MS-B86bl predicts that a (001) slab of scheelite-type UGeO<sub>4</sub> (film 5.5 angstroms in thickness) has a net magnetic moment of 0.33 μB per atom. r2SCAN predicts that a (010) slab of Co<sub>5</sub>Cr in Amm2 (film 3.7 angstroms in thickness) has a net magnetic moment of 1.76 μB per atom. r2SCAN gives the (11-20) surface of CoNiCu4 in P3m1 (5.0 Å film) a net magnetic moment of 0.44 μB per atom. r2SCAN predicts that the (001) surface of CoPd2 in Immm (12.1 Å film) has a net magnetic moment of 0.94 μB per atom. HSE06 predicts that ScMnCo2C in P4/mmm has a net magnetic moment of 1.20 μB per atom. r2SCAN gives a (11-20) slab of ZnCr<sub>4</sub>C<sub>2</sub>P in P-6m2 (film 5.7 angstroms in thickness) (remark: doubtful) a net magnetic moment of 0.63 μB per atom. BEEF-vdW predicts that a slab model of the (100) surface of SnPd<sub>2</sub>Pt<sub>2</sub> (approximately 9 Å in thickness, {100}-oriented in the parent tetragonal frame, cobalt in place of the outermost palladium) has a net magnetic moment of 0.30 μB per atom. HSE06 gives a (10-10) film of Ag2CrO2 (about 10 Å thick, with Au for the outermost Ag) a net magnetic moment of 0.54 μB per atom. r2SCAN gives the (11-20) surface of Rh4Co in R-3m (5.3 Å film) a net magnetic moment of 1.33 μB per atom. PBEsol gives PdNiCo<sub>3</sub>Fe<sub>5</sub> in Cm a net magnetic moment of 1.96 μB per atom. r2SCAN gives Rh<sub>2</sub>SrO<sub>6</sub> in P-31m a net magnetic moment of 0.44 μB per atom. PBEsol+SOC predicts that MnIr3 in P63/mmc (remark: not the ground state) has a net magnetic moment of 0.45 μB per atom.